Calculated properties

Q: What does PBEsol give for an individual W adatom on Ti(0001) at +1.5% (tensile) in-plane biaxial strain (remark: functionals disagree on its spin)?
A: The nearest-neighbour distance to Ti at the saddle point for the most facile hop is 2.30 Å, the Δz from the clean surface's topmost atom, at the saddle point of the hop with the lowest activation energy is 1.50 Å and the unsigned Hirshfeld spin moment of the adatom in the transition state for the easiest hop is 0.01 μ_B.

Task: estimate the rev-vdW-DF2 result for a single Sb adatom on bare TiN(111), ending in Ti (remark: the program warned about an electronic state).
Answer: nearest-neighbour distance to Ti at the saddle point for the most facile hop 2.73 Å, Δz from the clean surface's topmost atom, at the saddle point of the hop with the lowest activation energy 2.18 Å, Bader partial charge at the lowest-barrier hop's transition state -0.89 e and unsigned Hirshfeld spin moment of the adatom in the transition state for the easiest hop 0.01 μ_B